Calculated properties

## Ga4NbZr(001) surface (Cmcm)
RPBE results
OH adsorption energy (RPBE): -0.75 eV

## Mg29Hf6BiN4 (P3m1), (0001) surface
RPBE results
OH adsorption energy (RPBE): -1.27 eV
energy of chlorine adsorption with the revised Perdew–Burke–Ernzerhof (RPBE) functional: -1.51 eV
ΔE_Cl* − ΔE_OH* from RPBE: -0.24 eV

## Rb3Ni2Se4 (C2), (110) surface, slab: large
RPBE results
remark: relaxed again to a volume 11% larger than its try's
OH adsorption energy (RPBE): 0.53 eV
OOH adsorption energy (RPBE): 3.81 eV
RPBE adsorption energy difference (OH minus OOH): -3.29 eV

## Ti2HfScN4(01-18) surface (R-3m), slab: large
RPBE results
OH adsorption energy (RPBE): -1.53 eV

## Fe2YB2(001) surface (I4/mmm)
RPBE results
OH adsorption energy (RPBE): -1.95 eV
energy of chlorine adsorption with the revised Perdew–Burke–Ernzerhof (RPBE) functional: -2.94 eV
ΔE_Cl* − ΔE_OH* from RPBE: -0.98 eV

## Ag6As4O13F(11-1) surface (Cm), slab: large
RPBE results
remark: relaxed again to a c axis 11% longer than its try's
OH adsorption energy (RPBE): 1.77 eV
OOH adsorption energy (RPBE): 4.59 eV
RPBE adsorption energy difference (OH minus OOH): -2.83 eV

## MoAs2 (C2/m), (010) surface
RPBE results
OH adsorption energy (RPBE): -1.06 eV

## Au3PdMo7V(001) surface (C2/m), slab: large
RPBE results
OH adsorption energy (RPBE): 1.06 eV
COOH adsorption energy (RPBE): 0.16 eV
RPBE adsorption energy difference (OH minus COOH): 0.90 eV

## Os2BaB2(001) surface (I4/mmm)
RPBE results
OH adsorption energy (RPBE): -1.01 eV

## Au4Ga2Ge7 (Amm2), (001) surface
RPBE results
OH adsorption energy (RPBE): 1.08 eV

## KRu4Sb12 (Im-3), (110) surface, slab: large
RPBE results
OH adsorption energy (RPBE): -0.11 eV
OOH adsorption energy (RPBE): 3.54 eV
RPBE adsorption energy difference (OH minus OOH): -3.65 eV

## Ta3GaSe6(0001) surface (P6322), slab: large
RPBE results
OH adsorption energy (RPBE): 0.45 eV

## Y2C2Te(11-2) surface (C2/m)
RPBE results
OH adsorption energy (RPBE): -1.34 eV
H2O adsorption energy (RPBE): -0.65 eV
RPBE adsorption energy difference (OH minus H2O): -0.69 eV